Computed values

formula, symmetry, system, theory, remark, result, observed
Al2Ga2InN5, "I4mm, tetragonal", "(110) face, film 6.4 angstroms in thickness", DFT-LDA, -, electron affinity 4.6 eV, -
NiAs-type SnPt, -, "Si(Sn), 1 in every 24 substituted", HSE06 hybrid DFT, -, density of states within about 0.4 eV of the Fermi level 0.268 states/eV per atom, -
Ta2Nb3Au, Cmmm, -, HSE06 hybrid DFT, -, volume 18 Å³/atom, -
zinc blende SiGe, -, "Nb(Si), 1 in every 27 substituted", HSE06 hybrid DFT, doubtful, theoretical widest gap near the Fermi level 0.685 eV; theoretical gap between filled and empty levels 0.685 eV, "Si0.5Ge0.5 (alloy, amorphous): optical gap = 1.43 eV (film, hydrogenated a-Si,Ge:H, about 50 at.% Ge, magnetron sputtered, Tauc plot)"
Ti8C2N, "C2/m, monoclinic", "(001) face, film 4.5 angstroms in thickness", r2SCAN meta-GGA, -, surface energy 2.0 J/m2, -
NbSc3O, "Pm-3m, cubic", "V(O)^{×}, pure-element reservoirs, 40-atom supercell", DFT (PBEsol), -, formation energy 6.1 eV, -
Ga2Cu9Sc, "R-3m, rhombohedral", "In(Ga), 1 in every 8 substituted", r2SCAN meta-GGA, -, substitution energy -0.2 eV, -
ZnIr7, "Fm-3m, cubic", "Ir(Zn)^{×}, 32-atom host supercell, Ir-rich regime", PET-OMAD-S (machine-learned potential), -, formation energy 0.1 eV, -
Al2GeTe, I-42d, -, PET-OMat-S (machine-learned potential), -, shear modulus (Hill average) 26.57 GPa; Young's modulus (Hill average) 67.01 GPa; elastic constant C11 71.65 GPa; elastic constant C12 34.66 GPa; elastic constant C13 34.19 GPa; elastic constant C33 71.37 GPa, -
C54 TiSi2, Fddd, -, WC, -, density of states within about 0.4 eV of the Fermi level 0.367 states/eV per atom, -
spinel SnGe2N4, -, "V(Ge)^{×}, pure-element reservoirs, 28-atom supercell", DFT-LDA, doubtful: it includes the strain energy of another functional's geometry, formation energy 8.5 eV, -
AuSrAs, "P63/mmc, hexagonal", "V(As)^{×}, periodic cell with 24 atoms", DFT (PBEsol), "doubtful: the moment doesn't fit the electron count, so bands are partly filled on this k-mesh", net spin moment of the cell 0.663 μB; largest spin moment on one atom 0.029 μB, -